We ran r2SCAN meta-GGA on Cl on the S site (Cl_S) in tungstenite (tungsten disulphide) (P63/mmc, No. 194) (μ_tot(q = +1) = 0 μB, μ_tot(q = 0) = 1 μB) (remark: from an extrapolated curve; such values missed their lab check) and found that its relaxation energy (charge 0, from the geometry of charge +1) is 0.10 eV and its Huang Rhys factor (charge 0, from the geometry of charge +1) is 7.3. When an added In atom in a-WO3 (net charge +3, Fermi energy at midgap, cell average over ground-state sites) is calculated with HSE06 on r2SCAN geometries (remark: not checked against measurements; a learned potential made the glass; the glass settled further in some cells; this method may prefer other sites), the solution energy (against a free In atom) is -8.22 eV. When the Sn-Li pair (Sn_Ga–Li_Ga) in beta-gallia (charge 0, spin 1/2, on the Ga site with 6 O at a mean 2.00 Å and the Ga site with 6 O at a mean 2.00 Å, about C1 symmetry, nucleus: Ga with 6 O at 1.93 to 2.05 Å, 2.05 Å from the atom with the most spin) is calculated with PBEsol on HSE06 geometries (remark: the isotropic part lacks core polarization), the isotropic ⁶⁹Ga hyperfine coupling a is -46.4 MHz and the axial ⁶⁹Ga hyperfine coupling b (A∥ = a + 2b) is -0.53 MHz. When a C atom (bonded to 1 C at 1.57 Å and 3 Si at 1.91 to 1.96 Å; 1.7 Å from the defect's centre; 5.2 Å into the 4H-SiC from the interface) at a Si vacancy (charge +1; spin moment 1 μB; 5.3 Å into the 4H-SiC from the interface) in a stack of SiO2/4H-SiC(11-20) interface is calculated with PBEsol ΔSCF on HSE06 geometries (remark: atoms' shifts narrowly missed their lab check; one small model of the interface; the mean of any spin-split line; atoms move off their sites), the core-level C 1s binding-energy shift (relative to the mean line inside the 4H-SiC without the defect) is 1.02 eV. When oxygen vacancy in amorphous In–Zn–O (In:Zn = 1:1) (162-atom supercell, sample 2) is calculated with HISS + transition-state theory with r2SCAN prefactors (remark: a learned potential made the glass; not checked against measurements), the log10 of the defect's diffusivity in cm²/s (charge +2, at 100 °C) is -22.2. When InGaZnO4 (R3m) containing 3.1×10²¹ cm⁻³ of Pb_Ga defects (25% of Ga sites) (crystalline, Ga and Zn in distinct layers, ordered neutral dopants, lattice constants fixed at pristine r2SCAN values, SOC neglected) is calculated with HSE06 on r2SCAN geometries (remark: not checked against measurements; its carriers are neither clearly free nor bound), the calculated mean energy of the majority-spin impurity band in the gap (above the valence band edge) is 2.39 eV, the calculated bottom of the majority-spin impurity band in the gap (above the valence band edge) is 1.32 eV, the calculated top of the majority-spin impurity band in the gap (above the valence band edge) is 2.71 eV, the filling of the majority-spin impurity band in the gap is 96 %, the share on Pb of the majority-spin impurity band in the gap is 37 % and the share on Pb's neighbors of the majority-spin impurity band in the gap is 48 %. When the reaction O-As(OEt)2* + Sb(SiMe3)3 → O-As(OEt)(Sb(SiMe3)2)* + SiMe3(OEt) (ligand swap with a co-reactant; following O-H* + As(OEt)3 → O-As(OEt)2* + EtOH; the grafted As is bonded to one O of the surface) on α-cristobalite SiO2(101) with 4.9 single silanols per nm² (1.63 nm² cell) is calculated with HSE06-D3(BJ)//r2SCAN+rVV10 (remark: not checked against measurements), the activation barrier (from the adsorbed state) is 1.79 eV, the transition-state energy (relative to the separated reactants) is 0.71 eV, the reverse barrier (from the adsorbed products) is 2.10 eV and the overall barrier (largest rise from any state to a later one, desorption included) is 1.79 eV. When the reaction B-N + CH3OH → B-OCH3 + H-N of one molecule with one B-N bond in SiBCN (amorphous, 8 at% H, model formula Si28B24N54C8H10) (at one 1.45 Å bond picked for a low transition state, with the attacked B bonded to 3 N, and the leaving N to 1 H and 2 B at angles of 104° and 118° to the bond, before the molecule comes) is calculated with r2SCAN+rVV10 (remark: the glass is a bond-switching model), the Bader charge of the attacked B is 2.28 e and the Bader charge of the leaving N is -2.00 e.